According to r²SCAN, interstitial Ni at the C core of the basal 90° Shockley partial in SiC (space group P6_3mc) (4H polytype, Burgers vector 1/3⟨1-100⟩, line along ⟨11-20⟩, glide plane (0001), core structure: glide set, with the single-period reconstruction, one defect per 12.3 Å of line) (remark: this method missed its lab check in Si; the clean core has a lower form, which was corrected for) has a binding energy to the dislocation (positive if they attract, charge 0) of 2.27 eV.

According to r²SCAN, Sn on Ga's site at the Ga core of the Lomer edge dislocation in GaAs (space group F-43m) (Burgers vector 1/2⟨110⟩, line along ⟨110⟩, glide plane (001), core structure: 5/7 ring, one defect per 16.0 Å of line) (remark: this method missed its lab check in Si; the clean dislocation would itself be charged; includes the potential of a charged line, which depends on the cell; the crystal between the cell's cores is strongly sheared) has a binding energy to the dislocation (positive if they attract, charge +1) of 0.80 eV.

At the HSE06 on r2SCAN geometries level, P on N's site at the threading edge (a-type) dislocation in GaN (space group P6_3mc) (Burgers vector 1/3⟨11-20⟩, line along [0001], glide plane (1-100), core structure: 8 ring, one defect per 10.4 Å of line) (remark: the same calculation in r2SCAN missed its lab check in Si; the clean core has a lower form, which was corrected for; the core shifts or is rebuilt, so it depends on the defects' spacing) shows a binding energy to the dislocation (positive if they attract, charge 0) of 3.18 eV.

According to r²SCAN, Sc on Al's site at the threading edge (a-type) dislocation in AlN (space group P6_3mc) (Burgers vector 1/3⟨11-20⟩, line along [0001], glide plane (1-100), core structure: 4 ring, one defect per 10.0 Å of line) (remark: this method missed its lab check in Si; the clean core has a lower form, which was corrected for) has a binding energy to the dislocation (positive if they attract, Fermi level 0.56 eV above the valence band) of 2.35 eV and a binding energy to the dislocation (positive if they attract, Fermi level 3.09 eV above the valence band) of 2.35 eV.